First-principles data

Crystal  Space group  Functional  Result
CuSbAs2  I-42d  DFT (r2SCAN)  elastic shear modulus 31 GPa; Young's modulus 80 GPa
Y3MoO6  R-3  hybrid DFT (HSE06)  enthalpy of formation -3.21 eV per atom